Simulation summary

Formula  Space group  System  Method  Remark  Result
ZnZr4N3  P63/mmc, no. 194  -  r²SCAN  -  average volume per atom 14.1 Å³/atom
LiSmCu2P2  P-3m1, no. 164  -  r²SCAN  4f moments left out  magnetic moment per atom 0.00 μB per atom
Ta2NbAlB8  P6/mmm, no. 191  -  r²SCAN  -  average volume per atom 9.0 Å³/atom
orthorhombic LaInO3  Pnma  (100) surface  r²SCAN+rVV10  -  surface energy per unit area 1.37 J m⁻²